Simulation summary

D03 Fe3Si, Bi_Fe (next to 8 Fe), 1 of 24 replaced
functional: PBEsol+DMFT
highest long-lived on-site d-electron moment in the paramagnetic (PM) phase: 2.413 Bohr magnetons
max. instantaneous d moment: 2.658 Bohr magnetons

cubic TiAl3, Cd_Ti, 11.1% Cd substitution
functional: DFT-r2SCAN
density of states within about 0.4 eV of the Fermi energy: 0.462 states/eV per atom

trigonal AsTe2 [No. 164]
functional: HISS
computed energy band gap: 0.00 eV

tetragonal BaRh4Sn6 [No. 121]
functional: vdW-DF3-opt2
density of states within about 0.4 eV of the Fermi energy: 0.340 states/eV per atom

Mg6IrPd2 [P-3m1], neutral Pd vacancy, 36-atom cell
functional: AM05
density of states within about 0.4 eV of the Fermi energy: 0.363 states/eV per atom

tetragonal Zr5Zn [No. 123], (1 1 0) face, 8.9-Å-thick slab
functional: DFT-HSE06
remark: doubtful: it includes the strain energy of another functional's geometry
E_surf: 1.61 J/m2

orthorhombic Ba2AuSe [No. 59], (1 0 0) face, 9.1-Å-thick slab
functional: DFT-HSE06
computed energy band gap: 0.00 eV

rhombohedral NbSn2S6 [No. 148], neutral Li_i, 36 atoms per supercell
functional: r2SCAN+D3(BJ)
largest displacement of a host atom: 0.280 Å

monoclinic Y6AsN2S2 [No. 12]
functional: DFT-PBEsol
lowest zone-center optical phonon frequency (negative if imaginary): 110.8 cm^-1

tetragonal VSiSb [No. 129]
functional: r2SCAN+rVV10
density of states within about 0.2 eV of the Fermi energy: 0.198 states/eV per atom

orthorhombic Zn2HfO4 [No. 55], (0 1 0) face, 9.6-Å-thick slab
functional: DFT-PBEsol
VBM depth below vacuum: 6.02 eV

triclinic PbCdSn2Se4 [No. 2], In_Pb, 1 of 4 replaced
functional: DFT-r2SCAN
unit-cell parameter a: 4.219 Å
b-axis lattice constant: 7.278 Å
cell length c: 7.375 Å
avg. dopant–NN distance (6 neighbors): 2.978 Å
relative change in mean atomic volume: -1.232 %